With SevenNet-l3i5 (machine-learned potential), we obtain for lanthanum substituting for strontium in rhombohedral SrTi4O8 (R-3m) (substituted fraction x = 1/4) a substitution energy of -0.50 eV.
With DFT-LDA, we obtain for indium substituting for silicon in tetragonal CaRhSi (P4/nmm) (substituted fraction x = 1/8) (remark: doubtful: it includes the strain energy of another functional's geometry) a substitution energy of 1.19 eV.
Calculations on carbon substituting for phosphorus in tetragonal Ta4CoP (P4/mcc) (substituted fraction x = 1/4) with BEEF-vdW yield a substitution energy of 2.31 eV.
With optB88-vdW, we obtain for Rb substituting for Cs (site 2 of 2) in Cs2GeSe4 (C2/m) (1 in 12) (remark: doubtful: it includes the strain energy of another functional's geometry) a substitution energy of 0.19 eV.
Calculations on tellurium substituting for chlorine in a sheet of CaZnAsCl (substituted fraction x = 1/8) with HSE06 hybrid DFT (remark: doubtful: it includes the strain energy of another functional's geometry) yield a substitution energy of 3.28 eV.
With rev-vdW-DF2, we obtain for gold substituting for rhodium in tetragonal VRh2Ga (P4/mmm) (substituted fraction x = 1/16) (remark: doubtful: it includes the strain energy of another functional's geometry) a substitution energy of 0.86 eV.
Calculations on rhodium substituting for cobalt (site 2 of 4) in trigonal TaNb2MoCo8 (P3m1) (substituted fraction x = 1/24) with PET-OMat-S (machine-learned potential) yield a substitution energy of -0.09 eV.
Calculations on cerium substituting for yttrium in tetragonal YCoGe (P4/nmm) (substituted fraction x = 1/8) with DFT (PBEsol) yield a substitution energy of 0.46 eV.
With PET-MAD-S 1.6 (machine-learned potential), we obtain for tin substituting for aluminum in hexagonal PtZn2Al (P63/mmc) (substituted fraction x = 1/8) a substitution energy of 1.35 eV.
Calculations on bismuth substituting for tellurium in trigonal FrKAg2Te2 (P-3m1) (substituted fraction x = 1/8) with SCAN (remark: doubtful: it includes the strain energy of another functional's geometry) yield a substitution energy of 1.85 eV.
With HSE06 hybrid DFT, we obtain for tin substituting for antimony (next to 4 In) in monoclinic In5AlP3Sb3 (Cm) (substituted fraction x = 1/9) (remark: doubtful: it includes the strain energy of another functional's geometry) a substitution energy of 1.22 eV.
With r2SCAN meta-GGA, we obtain for vanadium substituting for molybdenum (next to 4 Mo and 4 Nb) in rhombohedral Nb2WMo4 (R3m) (substituted fraction x = 1/16) a substitution energy of 0.02 eV.
Calculations on arsenic substituting for gallium in wurtzite gallium mononitride (substituted fraction x = 1/18) with HSE06 hybrid DFT (remark: doubtful: it includes the strain energy of another functional's geometry) yield a substitution energy of 4.43 eV.
Calculations on chlorine substituting for sulfur (site 1 of 3) in wurtzite-stannite CZGeS (Pmn21) (substituted fraction x = 1/16) with PET-OMat-S (machine-learned potential) yield a substitution energy of 0.25 eV.
Calculations on gallium substituting for indium (site 3 of 3) in monoclinic ordered In0.5Al0.5Sb (Pm) (substituted fraction x = 1/12) with r2SCAN meta-GGA yield a substitution energy of 0.06 eV.
With r2SCAN+rVV10, we obtain for platinum substituting for titanium in monoclinic ordered Zr0.5Ti0.5Se2 (P2/m) (substituted fraction x = 1/4) a substitution energy of 3.19 eV.